Simulation summary

1. Ag2Al3 (space group R-3m, #166): DFT-r2SCAN ρλ figure of merit along the worst transport axis 17.4 ×10⁻¹⁶ Ω m²
2. YBi2O4Se (space group P4/mmm, #123): DFT-r2SCAN ρλ figure of merit along the worst transport axis 805 ×10⁻¹⁶ Ω m²
3. Cr2Ru3Ir3 (space group Pm, #6): DFT-r2SCAN ρλ figure of merit along the worst transport axis 8.92 ×10⁻¹⁶ Ω m², degree of spin polarization of the current 21 %
4. Ca2AgGe3 (space group Fddd, #70): DFT-r2SCAN ρλ figure of merit along the worst transport axis 90.5 ×10⁻¹⁶ Ω m²
5. ZrPtGa5 (space group P4/mmm, #123): DFT-r2SCAN ρλ figure of merit along the worst transport axis 21.7 ×10⁻¹⁶ Ω m²
6. Zr3Pt2AuAl3 (space group P-62m, #189): DFT-r2SCAN ρλ figure of merit along the worst transport axis 47.2 ×10⁻¹⁶ Ω m²
7. Ti3CuGa2 (space group Cmmm, #65): DFT-r2SCAN ρλ figure of merit along the worst transport axis 25.2 ×10⁻¹⁶ Ω m²
8. Pt2SnSe3 (space group P-3m1): DFT-r2SCAN ρλ figure of merit along the worst transport axis 24.0 ×10⁻¹⁶ Ω m²
9. TiCu5Au6 (space group Immm): DFT-r2SCAN ρλ figure of merit along the worst transport axis 32.3 ×10⁻¹⁶ Ω m²
10. Au2GaAl3 (space group P-4m2, #115): DFT-r2SCAN ρλ figure of merit along the worst transport axis 12.0 ×10⁻¹⁶ Ω m²
11. TaRuBe (space group P-62m): DFT-r2SCAN ρλ figure of merit along the worst transport axis 41.6 ×10⁻¹⁶ Ω m²
12. TmCu2Ge2 (space group I4/mmm, #139): DFT-r2SCAN ρλ figure of merit along the worst transport axis 20.4 ×10⁻¹⁶ Ω m²